Calculated properties

[r2SCAN on HSE06 geometries] α-Al2O3, substitutional calcium impurity at the aluminum site, charge 0, spin 1/2, about C1 symmetry, nucleus: O with 4 Al at 1.87 to 2.15 Å and 1 O at 2.12 Å, 2.12 Å from the atom with the most spin (remark: in a test radical the isotropic part was over 25% off the all-electron value): ¹⁷O isotropic hyperfine coupling constant = -76.0 MHz, ¹⁷O anisotropic hfi parameter (A∥ − a)/2 = -68.2 MHz
[r2SCAN on HSE06 geometries] rock-salt MgO, defect pair of a substitutional sodium impurity at the magnesium site and a substitutional titanium impurity at the magnesium site, charge 0, spin 1/2, about Cs symmetry, nucleus: O with 4 Mg at 2.02 to 2.15 Å, 1 Ti at 2.05 Å and 1 Na at 2.23 Å, 2.05 Å from the atom with the most spin (remark: in a test radical the isotropic part was over 25% off the all-electron value): ¹⁷O isotropic hyperfine coupling constant = -1.78 MHz, ¹⁷O anisotropic hfi parameter (A∥ − a)/2 = -4.15 MHz
[HSE06] monoclinic ZrO2 (P2_1/c, #14), defect pair of a substitutional nitrogen impurity at the oxygen site and a substitutional tantalum impurity at the zirconium site, charge -1, spin 1/2, on the O site with 4 Zr at a mean 2.21 Å, about C1 symmetry, nucleus: O with 1 Ta at 2.13 Å and 3 Zr at 2.19 to 2.28 Å, 2.13 Å from the atom with the most spin: ¹⁷O isotropic hyperfine coupling constant = 1.44 MHz, ¹⁷O anisotropic hfi parameter (A∥ − a)/2 = -4.76 MHz, ¹⁷O CQ = -1.07 MHz, η = 0.34, net spin within the atom's Voronoi cell = 0.051 electrons, PAW-sphere p spin population of the atom = 0.011 electrons
[DD-PBE0 on HSE06 geometries] monoclinic HfO2 (P2_1/c, #14), defect pair of a substitutional barium impurity at the hafnium site and a fluorine interstitial, charge 0, spin 1/2, about C1 symmetry, nucleus: O with 3 Hf at 2.06 to 2.18 Å and 1 Ba at 2.52 Å, 4.79 Å from the atom with the most spin (remark: a lower, rearranged state exists): ¹⁷O isotropic hyperfine coupling constant = -5.04 MHz, ¹⁷O anisotropic hfi parameter (A∥ − a)/2 = -2.55 MHz, ¹⁷O CQ = 0.41 MHz, net spin within the atom's Voronoi cell = 0.015 electrons
[HSE06] alpha-quartz SiO2 (P3221), Zr on Si's site next to interstitial Na, charge 0, spin 1/2, about C1 symmetry, nucleus: O with 2 Si at 1.62 Å, 3.03 Å from the atom with the most spin (remark: this charge is never the stable one): ¹⁷O isotropic hyperfine coupling constant = -18.9 MHz, ¹⁷O anisotropic hfi parameter (A∥ − a)/2 = -0.77 MHz, ¹⁷O CQ = -5.17 MHz, η = 0.45, net spin within the atom's Voronoi cell = 0.030 electrons, spin-up minus spin-down s occupation in the atom's PAW sphere = 0.002 electrons
[PBEsol on HSE06 geometries] hafnon (HfSiO4), defect pair of antisite silicon on the hafnium sublattice and the oxygen vacancy, charge +1, spin 1/2, about Cs symmetry, nucleus: O with 1 Si at 1.63 Å and 2 Hf at 2.20 to 2.23 Å, 1.63 Å from the atom with the most spin (remark: this charge is never the stable one): ¹⁷O isotropic hyperfine coupling constant = -61.0 MHz, ¹⁷O anisotropic hfi parameter (A∥ − a)/2 = -14.1 MHz, ¹⁷O CQ = 3.32 MHz, net spin within the atom's Voronoi cell = 0.092 electrons
[HSE06] HfZrO4 (Pc, #7), defect pair of a substitutional gallium impurity at the hafnium site and a substitutional tungsten impurity at the hafnium site, polar orthorhombic phase, Hf and Zr in alternate (001) planes, charge -2, spin 3/2, about C1 symmetry, nucleus: O with 1 Ga at 1.93 Å, 1 W at 2.10 Å and 1 Zr at 2.13 Å, 2.1 Å from the atom with the most spin: ¹⁷O isotropic hyperfine coupling constant = 0.03 MHz, ¹⁷O anisotropic hfi parameter (A∥ − a)/2 = 2.12 MHz, ¹⁷O CQ = 4.06 MHz, η = 0.81, net spin within the atom's Voronoi cell = 0.103 electrons, PAW-sphere p spin population of the atom = 0.026 electrons
[DD-PBE0 on HSE06 geometries] monoclinic Ga2O3, substitutional tantalum impurity at the gallium site, charge +1, spin 1/2, on the Ga site with 6 O at a mean 2.00 Å, about Cs symmetry, nucleus: O with 3 Ga at 1.89 to 2.08 Å and 1 Ta at 2.14 Å, 2.14 Å from the atom with the most spin, mean of 2 alike (remark: sensitive to the k-mesh): ¹⁷O isotropic hyperfine coupling constant = -3.21 MHz, ¹⁷O anisotropic hfi parameter (A∥ − a)/2 = -2.41 MHz, ¹⁷O CQ = -2.43 MHz, net spin within the atom's Voronoi cell = 0.039 electrons